compound; space group; case; method; result
Zr4GaN2; P63/mmc, #194; (10-13) face; r²SCAN; surface energy 1.85 J/m2
Bi4O7; P-1; (102) surface, against: water; r²SCAN+rVV10; "ionization energy (IE) calculated with a semilocal XC functional 6.23 eV; electron affinity (semilocal DFT) 4.73 eV"